First-principles data

Task: estimate the DSH result for a neutral aluminum antisite on the selenium site (site 2 of 2) in CaAl₂Se₄ (Cccm, no. 66) (periodic cell with 28 atoms) (remark: doubtful).
Answer: calculated maximum gap around the Fermi energy 1.704 eV

Q: What does HSE06 give for titanium substituting for lanthanum in NaLa₂FeO₆ (R3̄, no. 148) (1 in every 6 substituted) (remark: doubtful)?
A: The calculated maximum gap around the Fermi energy is 2.019 eV.